First-principles data

[DD-r²SCANH with spin-orbit coupling] NaLiBa₂V₂O₈ [P3̄m1]: computed energy gap = 6.90 eV
[HSE06] Rb₄PbO₄ [P1̄]: computed energy gap = 3.13 eV
[HSE06] MgAlH₅ [C2/c]: computed energy gap = 3.67 eV
[HSE06] Li₃TaS₄ [I4̄2m]: computed energy gap = 3.18 eV
[rev-vdW-DF2] Ag2MgF4 [I4/mmm]: computed energy gap = 1.36 eV
[HSE06] CrSiO5 [Cmc21]: computed energy gap = 4.19 eV
[GGA-PBE] PdB [P6₃/mmc]: computed energy gap = 0.00 eV
[r²SCAN+rVV10] Be₉Te₆Se₂Br₂ [P4̄m2]: computed energy gap = 2.33 eV
[HSE06] Rb2CaHf11N16 [P-3m1]: computed energy gap = 2.62 eV
[HSE06] GaAlS₃ [Cc]: computed energy gap = 3.46 eV
[HSE06] BaBeSi [P6₃/mmc]: computed energy gap = 0.00 eV
[HSE06] Hg₂GaTaO₆ [R3̄]: computed energy gap = 2.63 eV
[HSE06] Li₂RaBaH₆ [Fm3̄m]: computed energy gap = 3.33 eV
[HSE06] Cs₂PdH₄ [P4₂/mnm]: computed energy gap = 4.22 eV
[r²SCAN+rVV10] KH₄F₅ [P4/nbm]: computed energy gap = 8.41 eV
[HSE06] Al6C3N2 [R-3m]: computed energy gap = 0.44 eV